DFT results

Crystal	Theory	Energy from the start [eV]
Si: the Si(001) surface with 1 Si and 4 H added, structure a0369c	PBEsol	-1.78